PBEsol predicts that LiZrPtIn (F-43m) has a m$_{e}$* of 1.42 m_e.
HSE06 gives MgMnSn intermetallic (P4/nmm) a density of states within about 0.4 eV of the Fermi energy of 0.296 states/eV per atom, a maximum zone-centre phonon frequency ω$_{max}$ of the modelled cell of 230.5 cm^-1 and a maximum local spin moment of 4.418 μB.